DFT results

1. Heusler InCu2Lu (No. 225), under an applied pressure of 5 GPa: PET-MAD-S 1.6 (machine-learned potential) (remark: without LO-TO splitting) top zone-centre optical mode 179 cm⁻¹
2. NaLaSn2O6 (I-42m), -2% biaxial strain in the (110) plane: PBEsol (remark: doubtful) strain energy Es 10.82 meV per atom
3. Pb3C2Ge (No. 156): PBE average volume per atom 23.6 Å3/atom
4. Ga2Se2Te (No. 166), cell parameters taken from Sb2Se2Te: rev-vdW-DF2 density of states within about 0.2 eV of the Fermi energy 0.509 states/eV per atom